Computed values

trigonal Ge3Si2C (P3m1, No. 156) (ε_biax = +1% in the (10-10) plane) was studied in DFT (r2SCAN), where its average volume per atom equals 18.5 Å³/atom.
ScIn2SiTe2 (C2/c) (at 1 GPa) was studied in DFT (r2SCAN), where its average volume per atom equals 26.2 Å³/atom.
Within PET-OMat-S (machine-learned potential), tetragonal Cr3Co4Si (I4/mmm, No. 139) is found to have a formation enthalpy of -0.08 eV per atom.
rhodochrosite (MnCO3) (R-3c) was studied in DFT (LDA), where its net magnetic moment μ equals 0.00 μB per atom.